[G0W0 with spin-orbit coupling] sodium triniobate (NaNb3O8) (#72): calculated band gap = 3.9 eV
[DD-RSH-CAM with spin-orbit coupling] ZnBeTe2 (I-42d): calculated band gap = 2.8 eV
[GW (G₀W₀@r²SCAN)] KErTe2 (#166), start: r²SCAN (remark: 4f levels left out): calculated band gap = 2.7 eV
[r²SCANh] Ga16Ge7CS8 (#82): calculated band gap = 1.6 eV
[HSE06 hybrid DFT] Ba3Ti2O7 (#139): calculated band gap = 3.4 eV
[HSE06 hybrid DFT] Ca2ZnAsN (#11): calculated band gap = 1.4 eV
[r2SCAN meta-GGA] ZrGa26As27 (#216): calculated band gap = 0.0 eV
[HSE06 hybrid DFT] K5Se3 (I4/m): calculated band gap = 1.5 eV
[HSEsol] Lu11HfSb3SiO28 (#12): calculated band gap = 4.8 eV
[DD-RSH-CAM with spin-orbit coupling] Zn5In2S8 (#5): calculated band gap = 3.2 eV [expt.: Zn5In2S8 (hexagonal): band gap = 2.84 eV]
[HSE06+D3] CdBeS2 (#122): calculated band gap = 3.7 eV
[DD-r²SCANH with spin-orbit coupling] Ag2CuAsO4 (#1): calculated band gap = 1.3 eV